Simulation summary

With r2SCAN+rVV10, we obtain for the band of the Hf-Cl stretch of Cl bonded to Hf (mixed with the motion of the slab's own bonds; the lower in wavenumber of 2 such; one mode per cell) at the reacting site after the step N-H* + HfCl4 → N-HfCl3* + HCl on Si(100)-2×1 saturated with one NH2 and one H per dimer (NH2 groups aligned on one side of the row) (lateral cell size 1.2 nm²) (remark: not checked against measurements; this method's intensities are noisy on Si and Ge, and weak ones by twofold or more; the product may have lower forms; less sure, as it couples to atoms that were held) an infrared band strength per cell for out-of-plane polarisation of 0.2 km/mol.
With r2SCAN+rVV10, we obtain for the band of the bend of CH bonded to two C and Ru (mixed with the C-C stretch of CH bonded to two C and Ru; umbrella of CH3 bonded to C; the highest in wavenumber of 5 such; 2 modes per cell) at the reacting site after the step O-H* + Ru(EtCp)(dmpd) → O-Ru(EtCp)* + Hdmpd (dmpd = 2,4-dimethylpentadienyl) on (101)-oriented alpha-cristobalite SiO2 with 4.9 Q3 Si-OH surface sites per nm² (lateral cell size 1.6 nm²) (remark: not checked against measurements; the product may have lower forms) an infrared band strength per cell for out-of-plane polarisation of 2.2 km/mol.